Compound	Symmetry	System	Method	Lowest q = 0 optical phonon frequency ν_opt (minus sign if imaginary) [cm^-1]
TiTaSb	I4/mmm	+3.6% shear strain between [001] and [110]	PBEsol	95.13